Formula & Space group & Case & Functional & Remark & Result \\
\hline
Sc₂In₃AlN₆ & Pm & +2% uniaxial strain along [100], other dimensions held & HSE06 hybrid DFT & - & theoretical energy gap 2.7 eV \\
PbMg4SeTe4 & R3m & - & DFT (PBEsol) & - & electron effective mass 0.65 m_e \\
SnCdSSe & Pm & +3% biaxial strain in the (001) plane & rev-vdW-DF2 & - & volume per atom 25 A^3/atom \\
In₂GaP₃ & I4̄m2 & - & DFT (PBEsol) & - & electron effective mass 0.07 m_e \\
Ti₂MoIr & Fm3̄m & on the lattice of Ti2MoAl & PET-OMAD-S (machine-learned potential) & without LO-TO splitting & highest Γ-point phonon frequency 241 1/cm \\
Cd₃S₂Se & P3m1 & -3% biaxial strain in the (0001) plane & Stillinger-Weber (force field) & without LO-TO splitting & highest Γ-point phonon frequency 385 1/cm \\
MnPt₂Ni₉ & P3̄m1 & - & SevenNet-l3i5 (machine-learned potential) & - & G_VRH 70.90 GPa; Young's modulus (Voigt–Reuss–Hill average) 189.8 GPa; elastic constant C11 319.9 GPa; elastic constant C12 152.8 GPa; elastic constant C13 124.2 GPa; elastic constant C33 325.5 GPa \\
ordered WS₁.₅Se₀.₅ & Pmm2 & +1% uniaxial strain along [001] & PET-OMAD-S+D3(BJ) (machine-learned potential) & - & volume per atom 17 A^3/atom \\
Al₂BN₃ & - & 2D slab, +1% biaxial strain in its plane & DFT (PBEsol) & - & theoretical minimum direct band gap 3.238 eV \\
CsRbBi₂F₈ & P2/m & +1% biaxial strain in the (010) plane, other dimensions held & DFT (PBEsol) & doubtful & electron effective mass 1.23 m_e \\
Ga2Al4As3Sb3 & Cm & +1.5% biaxial strain in the (100) plane, other dimensions held & DFT (PBEsol) & doubtful: the gap is so narrow that the bands may be inverted & hole conductivity effective mass (directional harmonic mean) 0.106 m_e \\
CuCo₃ & R3̄m & - & PET-OMat-S (machine-learned potential) & without LO-TO splitting & highest Γ-point phonon frequency 269 1/cm \\
In2PSb & R3m & - & DFT (PBE) & - & density of states at the Fermi energy 0.028 states/eV per atom \\
Mn₂Fe₃Ni₅ & P2/m & +3% biaxial strain in the (001) plane, other dimensions held & MACE-MPA-0 (machine-learned potential) & - & elastic strain energy 21.22 meV atom⁻¹; mean in-plane stress (negative in compression) 9.023 GPa \\
TiWMo₂Si₈ & I4̄m2 & - & PET-OMAD-S (machine-learned potential) & - & bulk modulus B 185 GPa \\
lutetium tantalate & R3̄m & - & DFT (PBE) & - & hole conductivity effective mass (directional harmonic mean) 0.766 m_e \\